Formula & Functional & Ferroelectric switching barrier [meV per atom] \\
\hline
rhombohedral bismuth ferrite & r²SCAN+U, an upper bound & 61.8 \\